Simulation summary

crystal	system	functional	remark	result
InGaZnO4 in the amorphous phase	Ga atom (bonded to 4 O; 3.11 Å from the defect) at an O vacancy holding two H (charge +2; as one H on metal and a hydroxyl; the missing O was bonded to 3 In and 1 Zn; nearest metals Zn at 1.7 Å, In at 2.2 Å, In at 2.3 Å, In at 2.5 Å and Zn at 3.0 Å)	HSE06 on r²SCAN geometries	such values missed their lab check; a learned potential made the glass	quadrupole coupling C_Q of ⁷¹Ga -19.3 MHz
amorphous indium-gallium oxide (1:2 In:Ga)	Ga atom (bonded to 6 O; 2.85 Å from the defect) at interstitial H (charge +1; as a hydroxyl; nearest metals Ga at 2.3 Å, In at 2.5 Å, In at 2.5 Å, Ga at 2.7 Å and Ga at 2.9 Å)	HSE06 on r²SCAN geometries	such values missed their lab check; a learned potential made the glass	quadrupole coupling C_Q of ⁷¹Ga 16.3 MHz
amorphous 4:2:3 indium-gallium-zinc oxide	Ga atom (bonded to 5 O at 1.83 to 2.17 Å), quenched, defect-free, sample ID 2	r2SCAN	such values missed their lab check; a learned potential made the glass	quadrupole coupling C_Q of ⁷¹Ga 14.5 MHz; field-gradient asymmetry η 0.65
amorphous indium-gallium oxide (1:5 In:Ga)	Ga atom (bonded to 4 O; 2.75 Å from the defect) at an O vacancy (charge +2; the missing O was bonded to 4 Ga; nearest metals Ga at 2.2 Å, Ga at 2.2 Å, Ga at 2.5 Å, Ga at 2.7 Å and Ga at 3.5 Å)	LAK on r²SCAN geometries	such values missed their lab check; a learned potential made the glass	quadrupole coupling C_Q of ⁷¹Ga 18.2 MHz
amorphous 1:4:1 indium-gallium-zinc oxide	Ga atom (bonded to 5 O; 3.13 Å from the defect) at an O vacancy (charge 0; the missing O was bonded to 3 Ga; nearest metals Ga at 1.5 Å, Ga at 1.7 Å, Ga at 2.3 Å, Ga at 3.1 Å and Zn at 3.1 Å)	LAK on r²SCAN geometries	such values missed their lab check; a learned potential made the glass	quadrupole coupling C_Q of ⁷¹Ga 18.2 MHz
amorphous In-Ga-Zn oxide (In:Ga:Zn = 2:2:1)	Ga atom (bonded to 4 O; 2.51 Å from the defect) at interstitial H (charge -1; as H on metal; nearest metals Ga at 1.5 Å, Ga at 2.5 Å, In at 2.6 Å, In at 3.0 Å and In at 3.1 Å)	r2SCAN	such values missed their lab check; a learned potential made the glass; usually not the lowest form at this charge; includes a lasting rearrangement of the glass; the sign means little, as η is near 1	quadrupole coupling C_Q of ⁷¹Ga 15.2 MHz; field-gradient asymmetry η 0.98
amorphous 1:3:2 indium-gallium-zinc oxide	Ga atom (bonded to 5 O at 1.87 to 2.09 Å), quenched, defect-free, sample ID 4	HSE06 on r²SCAN geometries	such values missed their lab check; a learned potential made the glass	quadrupole coupling C_Q of ⁷¹Ga -13.3 MHz
amorphous 1:1:2 indium-gallium-zinc oxide	Ga atom (bonded to 4 O; 3.46 Å from the defect) at an O vacancy (charge +2; the missing O was bonded to 2 In and 2 Zn; nearest metals In at 2.0 Å, Zn at 2.4 Å, In at 2.5 Å, Zn at 3.2 Å and Zn at 3.3 Å)	HSE06 on r²SCAN geometries	such values missed their lab check; a learned potential made the glass; includes a lasting rearrangement of the glass	quadrupole coupling C_Q of ⁷¹Ga 31.2 MHz